First-principles data

r²SCAN predicts that a neutral Se vacancy in Se (space group P3_121, trigonal) (under -1% of biaxial strain in the (0001) plane, 27-atom cell, from the pure elements) (remark: doubtful: it includes the strain energy of another functional's geometry) has a formation energy of 1.08 eV.
PBE predicts that TaNbO5 (space group Pmm2) has a lattice parameter a of 3.849 Å, a length of lattice vector b of 7.392 Å and a c lattice constant of 6.246 Å.